First-principles data

the reaction Ru(CO)$_5$* + O* → Ru(CO)$_4$* + CO$_2$* on the Ru(0001) surface was studied in harmonic transition-state theory on optB88-vdW//rev-vdW-DF2 (remark: the same calculation in rev-vdW-DF2 missed its lab check on barriers; a ligand is bound by another atom than usual; the barrier may be far too high, as the path may not begin at the reactant's lowest pose; the path's real top is probably higher; only an estimate, as no saddle converged), where its log10(k$_f$/s⁻¹) at 200 °C, per site at unit coverages equals -4.1, its log10(k$_f$/s⁻¹) at 300 °C, per site at unit coverages equals -1.3, its log10(k$_f$/s⁻¹) at 400 °C, per site at unit coverages equals 0.7 and its log10 of the reverse rate coefficient in s⁻¹ per surface site at 300 °C, for unit coverages of the reacting species equals 10.0.
the elementary step CH$_3$CH$_2$OH* ⟶ CH$_2$CH$_2$OH* + H* on a Rh(111) surface precovered with hexafluoroacetylacetonate at 1.3 nm⁻² (1.57 nm² cell, hfac: hexafluoroacetylacetonate) was studied in harmonic transition-state theory on optB88-vdW//rev-vdW-DF2 (remark: the same calculation in rev-vdW-DF2 missed its lab check on clean surfaces' barriers), where its log10(k$_1$/s⁻¹), forward step, T = 200 °C equals 5.3, its log10(k$_1$/s⁻¹), forward step, T = 300 °C equals 6.5, its log10(k$_1$/s⁻¹), forward step, T = 400 °C equals 7.3 and its log10 of the reverse rate coefficient in s⁻¹ per surface site at 300 °C, for unit coverages of the reacting species equals 7.5.
Pt(111): N$_2$* → 2 N* was studied in harmonic transition-state theory on RPBE//rev-vdW-DF2 (remark: the reactant is unbound in this method, so this means little), where its log10(k$_1$/s⁻¹), forward step, T = 200 °C equals -24.8, its log10(k$_1$/s⁻¹), forward step, T = 300 °C equals -18.4 and its log10(k$_1$/s⁻¹), forward step, T = 400 °C equals -14.0.
Within harmonic transition-state theory on optB88-vdW//rev-vdW-DF2, breakdown of Mo(C$_6$H$_6$)$_2$* into Mo(C$_6$H$_6$)* and C$_6$H$_6$* on an Mo(110) surface carrying a preadsorbed O layer of 11.4 atoms per nm² (in-plane cell area 1.75 nm²) (remark: the same calculation in rev-vdW-DF2 missed its lab check on clean surfaces' barriers; includes a transfer of charge that depends on the cell, and is probably overstated; the layer has a lower arrangement that the search missed; the path may rise further; only an estimate, as no saddle converged) is found to have a log10(k$_1$/s⁻¹), forward step, T = 200 °C of 5.8, a log10(k$_1$/s⁻¹), forward step, T = 300 °C of 6.9 and a log10(k$_1$/s⁻¹), forward step, T = 400 °C of 7.7.
the reaction Ir(cod)(Cp)* → Ir(Cp)* + cod* on Ir(100) (cod: 1,5-cyclooctadiene) was studied in harmonic transition-state theory on rev-vdW-DF2 (remark: this method missed its lab check on barriers; only an estimate, as no saddle converged), where its log10(k$_1$/s⁻¹), forward step, T = 200 °C equals -19.3, its log10(k$_1$/s⁻¹), forward step, T = 300 °C equals -13.7, its log10(k$_1$/s⁻¹), forward step, T = 400 °C equals -9.8, its log10 of the reverse rate coefficient in s⁻¹ per surface site at 300 °C, for unit coverages of the reacting species equals -42.8 and its log10 of the reaction probability per gas-surface collision at 300 °C equals -15.8.
the reaction HfCp2NCl* → HfCp2N* + Cl* on Hf/N-terminated HfN(100) was studied in harmonic transition-state theory on rev-vdW-DF2 (remark: this method missed its lab check on barriers), where its log10(k$_1$/s⁻¹), forward step, T = 200 °C equals 3.1, its log10(k$_1$/s⁻¹), forward step, T = 300 °C equals 4.7 and its log10(k$_1$/s⁻¹), forward step, T = 400 °C equals 5.9.
Within harmonic transition-state theory on RPBE//rev-vdW-DF2, the elementary step SiClOCH$_3$* → CH$_3$O* + SiCl* over silicon-terminated ZrSi$_2$(021) indexed with c < a < b (remark: the barrier may be too low, as DFT didn't follow the whole path) is found to have a log10(k$_1$/s⁻¹), forward step, T = 200 °C of 2.7, a log10(k$_1$/s⁻¹), forward step, T = 300 °C of 4.3, a log10(k$_1$/s⁻¹), forward step, T = 400 °C of 5.4 and a log10 of the reverse rate coefficient in s⁻¹ per surface site at 300 °C, for unit coverages of the reacting species of -0.9.
Within harmonic transition-state theory on rev-vdW-DF2, the elementary step *CH$_3$NH → *CH$_3$N + *H on tetragonal-phase MoSi$_2$(110) with mixed Mo/Si termination (remark: this method missed its lab check on barriers) is found to have a log10(k$_1$/s⁻¹), forward step, T = 200 °C of 4.5, a log10(k$_1$/s⁻¹), forward step, T = 300 °C of 6.1, a log10(k$_1$/s⁻¹), forward step, T = 400 °C of 7.2 and a log10 of the reverse rate coefficient in s⁻¹ per surface site at 300 °C, for unit coverages of the reacting species of 0.0.
the surface reaction SiH$_2$Cl$_2$(ads) → SiH$_2$Cl(ads) + Cl(ads) on Ni/Si-terminated NiSi(111) initially covered with CH$_2$CHCH$_2$ at 1.7 per nm² (in-plane cell area 1.16 nm²) was studied in harmonic transition-state theory on optB88-vdW//rev-vdW-DF2 (remark: the same calculation in rev-vdW-DF2 missed its lab check on clean surfaces' barriers; the saddle is mainly another motion than the bond's breaking), where its log10(k$_1$/s⁻¹), forward step, T = 200 °C equals 9.8, its log10(k$_1$/s⁻¹), forward step, T = 300 °C equals 10.1, its log10(k$_1$/s⁻¹), forward step, T = 400 °C equals 10.3 and its log10 of the reverse rate coefficient in s⁻¹ per surface site at 300 °C, for unit coverages of the reacting species equals -1.6.
Within harmonic transition-state theory on rev-vdW-DF2, the elementary reaction cyclo[CH(SiH)CHCHCHCH]_ads → cyclo[CH(Si)CHCHCHCH]_ads + H_ads over Si/Ti-terminated C54-type TiSi$_2$(131) (axis setting a < b < c) (remark: this method missed its lab check on barriers) is found to have a log10(k$_1$/s⁻¹), forward step, T = 200 °C of 10.1, a log10(k$_1$/s⁻¹), forward step, T = 300 °C of 10.7, a log10(k$_1$/s⁻¹), forward step, T = 400 °C of 11.1 and a log10 of the reverse rate coefficient in s⁻¹ per surface site at 300 °C, for unit coverages of the reacting species of 10.2.
Within harmonic transition-state theory on r²SCAN+rVV10//rev-vdW-DF2, WCl$_5$* dissociation into WCl$_4$* and Cl* on the Si-terminated (112) surface of tetragonal WSi$_2$ with 5.6 preadsorbed I atoms per nm² (in-plane cell area 1.24 nm²) (remark: the same calculation in rev-vdW-DF2 missed its lab check on clean surfaces' barriers; the surface itself rearranges; the layer rearranges into a higher form than its reference, and a lower one may exist; the layer has a lower arrangement that the search missed; may include a further rebuilding of the surface; may be too fast, as any rise to the separated fragments isn't counted) is found to have a log10(k$_1$/s⁻¹), forward step, T = 200 °C of 9.4, a log10(k$_1$/s⁻¹), forward step, T = 300 °C of 9.9 and a log10(k$_1$/s⁻¹), forward step, T = 400 °C of 10.3.
Cl transfer from adsorbed Al(N(CH$_3$)$_2$)2Cl to the Al-terminated NiAl(100) surface to leave adsorbed Al(N(CH$_3$)$_2$)2 was studied in harmonic transition-state theory on r²SCAN+rVV10//rev-vdW-DF2 (remark: the same calculation in rev-vdW-DF2 missed its lab check on barriers), where its log10(k$_1$/s⁻¹), forward step, T = 200 °C equals 5.4, its log10(k$_1$/s⁻¹), forward step, T = 300 °C equals 7.0, its log10(k$_1$/s⁻¹), forward step, T = 400 °C equals 8.1, its log10 of the reverse rate coefficient in s⁻¹ per surface site at 300 °C, for unit coverages of the reacting species equals 7.9 and its log10 of the reaction probability per gas-surface collision at 300 °C equals 0.0.
the reaction Al(CH3CH(CH2)CH3)(Cp)* → Al(Cp)* + CH3CH(CH2)CH3* on Al/Cu-terminated η2-CuAl(001) (axes b < c < a) was studied in harmonic transition-state theory on rev-vdW-DF2 (remark: this method missed its lab check on barriers), where its log10(k$_1$/s⁻¹), forward step, T = 200 °C equals 8.5, its log10(k$_1$/s⁻¹), forward step, T = 300 °C equals 9.2, its log10(k$_1$/s⁻¹), forward step, T = 400 °C equals 9.7 and its log10 of the reverse rate coefficient in s⁻¹ per surface site at 300 °C, for unit coverages of the reacting species equals 7.0.
Within harmonic transition-state theory on RPBE//rev-vdW-DF2, the reaction MoBr4* → MoBr3* + Br* on Si-terminated Mo3Si(110) precovered with 14.8 H per nm² (1.35 nm² cell) (remark: the layer rearranges into a higher form than its reference, and a lower one may exist; an adsorbed state may be short-lived; may be too fast, as any rise to the separated fragments isn't counted) is found to have a log10(k$_1$/s⁻¹), forward step, T = 200 °C of 8.0, a log10(k$_1$/s⁻¹), forward step, T = 300 °C of 8.8 and a log10(k$_1$/s⁻¹), forward step, T = 400 °C of 9.4.
Within harmonic transition-state theory on RPBE//rev-vdW-DF2, Al(CH$_3$)$_3$* → Al(CH$_3$)$_2$* + CH$_3$* on RuAl(100) with Al termination and a CO precoverage of 11.2 per nm² (in-plane cell area 1.07 nm²) (remark: it may split as it lands; the surface itself rearranges; the layer rearranges into a higher form than its reference, and a lower one may exist; the path may rise further; only an estimate, as no saddle converged; the reactant is unbound in this method, so this means little) is found to have a log10(k$_1$/s⁻¹), forward step, T = 200 °C of -63.4, a log10(k$_1$/s⁻¹), forward step, T = 300 °C of -50.9 and a log10(k$_1$/s⁻¹), forward step, T = 400 °C of -42.2.
Within harmonic transition-state theory on RPBE//rev-vdW-DF2, SiI$_3$N(CH$_3$)$_2$* dissociation into N(CH$_3$)$_2$* + SiI$_3$* on the silicon-terminated (210) surface of HfSi (b < c < a setting) (remark: an adsorbate has partly split; it probably has a faster way to split; only an estimate, as no saddle converged) is found to have a log10(k$_1$/s⁻¹), forward step, T = 200 °C of 6.6, a log10(k$_1$/s⁻¹), forward step, T = 300 °C of 7.5, a log10(k$_1$/s⁻¹), forward step, T = 400 °C of 8.2 and a log10 of the reverse rate coefficient in s⁻¹ per surface site at 300 °C, for unit coverages of the reacting species of 1.4.
Within harmonic transition-state theory on RPBE//rev-vdW-DF2, the ScSi(010) surface reaction cyclo[CH(SiCl)CHCHCHCH](ad) → cyclo[CH(Si)CHCHCHCH](ad) + Cl(ad) (Sc/Si-terminated, axis convention c < a < b) is found to have a log10(k$_1$/s⁻¹), forward step, T = 200 °C of 12.5, a log10(k$_1$/s⁻¹), forward step, T = 300 °C of 12.4, a log10(k$_1$/s⁻¹), forward step, T = 400 °C of 12.4 and a log10 of the reverse rate coefficient in s⁻¹ per surface site at 300 °C, for unit coverages of the reacting species of -2.1.